Calculated properties

We ran DFT (r2SCAN) on Sc$_2$CoAu intermetallic [No. 123] and found that its resistivity times mean free path along worst axis is 34.8 ×10⁻¹⁶ Ω m².
When Ti5Ge3C [P63/mcm] is calculated with DFT (r2SCAN), the resistivity times mean free path along worst axis is 24.6 ×10⁻¹⁶ Ω m².
When Mg$_3$Ag$_2$Al$_4$ intermetallic [No. 12] is calculated with DFT (r2SCAN), the resistivity times mean free path along worst axis is 20.5 ×10⁻¹⁶ Ω m².
When CaAgAu [Pnma] is calculated with DFT (r2SCAN), the resistivity times mean free path along worst axis is 19.6 ×10⁻¹⁶ Ω m².
When Sb$_2$SiTa$_4$ [No. 140] is calculated with DFT (r2SCAN), the resistivity times mean free path along worst axis is 25.0 ×10⁻¹⁶ Ω m².
When W$_2$CrAl intermetallic [No. 71] is calculated with DFT (r2SCAN), the resistivity times mean free path along worst axis is 43.3 ×10⁻¹⁶ Ω m².
When Ba$_3$PtIn$_3$Sn$_2$ intermetallic [No. 189] is calculated with DFT (r2SCAN), the resistivity times mean free path along worst axis is 38.5 ×10⁻¹⁶ Ω m².
When MoMn2B4 [Immm] is calculated with DFT (r2SCAN), the resistivity times mean free path along worst axis is 14.1 ×10⁻¹⁶ Ω m² and the spin polarisation of current is -18 %.
When Ba4AlSi3 [Pmm2] is calculated with DFT (r2SCAN), the resistivity times mean free path along worst axis is 317 ×10⁻¹⁶ Ω m² and the spin polarisation of current is 0.0 %.
We ran DFT (r2SCAN) on Cu$_6$SSe$_2$ [No. 12] and found that its resistivity times mean free path along worst axis is 551 ×10⁻¹⁶ Ω m².
When Ca$_4$Pd intermetallic [No. 141] is calculated with DFT (r2SCAN), the resistivity times mean free path along worst axis is 29.2 ×10⁻¹⁶ Ω m².
When WPd$_6$Ag intermetallic [No. 123] is calculated with DFT (r2SCAN), the resistivity times mean free path along worst axis is 85.8 ×10⁻¹⁶ Ω m².
When Ta2Ir2In [P4/mbm] is calculated with DFT (r2SCAN), the resistivity times mean free path along worst axis is 20.2 ×10⁻¹⁶ Ω m².
When Y5ZrBi6 [C2/m] is calculated with r2SCAN+rVV10, the resistivity times mean free path along worst axis is 41.0 ×10⁻¹⁶ Ω m².
When Ba$_7$O$_2$Sb$_3$ [No. 139] is calculated with r2SCAN+rVV10, the resistivity times mean free path along worst axis is 115 ×10⁻¹⁶ Ω m².
When Ca2Ni3 [Immm] is calculated with DFT (r2SCAN), the resistivity times mean free path along worst axis is 31.2 ×10⁻¹⁶ Ω m².